Computed values

[PBE] ordered MgS0.5Se0.5 (P3m1): effective mass of electrons = 0.23 m_0
[PBE] GaAlN2 (P3m1), -1% biaxial strain in the (0001) plane: effective mass of electrons = 0.23 m_0